[LDA] wurtzite AlN with La on 16.7% of the cation sites, (0001) film at +2% biaxial strain, one quasi-random Al40La8N48 cell (remark: not checked against measurements): ε11^S (static, ⊥ c) = 12.07, ε33^S (static) = 14.09
[harmonic transition-state theory on r²SCAN+rVV10//rev-vdW-DF2] the reaction CH3O* → CH3* + O* on Si-terminated ZrSi2(021) (axes c < a < b) (remark: the same calculation in rev-vdW-DF2 missed its lab check on barriers): decadic logarithm of the forward rate coefficient in s⁻¹ at 200 °C = -5.0, decadic logarithm of the forward rate coefficient in s⁻¹ at 300 °C = -1.8, decadic logarithm of the forward rate coefficient in s⁻¹ at 400 °C = 0.5, 300 °C reverse rate constant per site at unit coverages, log10(k/s⁻¹) = -14.4